First-principles data

| formula | symmetry | method | field gradient Vzz at Ga [10²¹ V/m²] | asymmetry η of the gradient at Ga | quadrupole resonance frequency of ⁶⁹Ga [MHz] | quadrupole coupling of ⁶⁹Ga [MHz] |
|---|---|---|---|---|---|---|
| Cs3AgZnGaSb3 | P-62c | r2SCAN | 13.76 | 0.00 | 28.45 | 56.89 |
| Ba4CuGaN4 | Cmmm | r2SCAN | -26.58 | 0.01 | 54.95 | 109.89 |
| Cs3K3GaSb3 | P63/mmc | r2SCAN | 12.06 | 0.00 | 24.93 | 49.86 |
| GaSbCl6 | P21/c | r2SCAN | -5.19 | 0.42 | 11.04 | 21.46 |
| Ba4ZnGaN4 | C2/m | r2SCAN | -23.48 | 0.10 | 48.62 | 97.07 |
| Ba16CuZn3Ga4N16 | Imm2 | r2SCAN | -20.50 | 0.64 | 45.17 | 84.77 |
| Ba6Zn2Ga | Fmmm | r2SCAN | -0.20 | 0.54 | 0.44 | 0.84 |